formula	space group	theory	remark	formation enthalpy [eV atom⁻¹]
Au-Cu-Sn-In compound AuCuSnIn	P3m1	DFT-PBE	-	-0.1
Tl-Al compound TlAl<sub>7</sub>	R-3m	PET-OMAD-S (machine-learned potential)	-	0.1
ordered Ru<sub>2</sub>Ge<sub>0.5</sub>Si<sub>0.5</sub>	P-6m2	DFT-PBEsol	doubtful: it includes the strain energy of another functional's geometry	0.0
NbSi<sub>5</sub>C<sub>6</sub>	P3m1	DFT-PBEsol	doubtful: it includes the strain energy of another functional's geometry	-0.1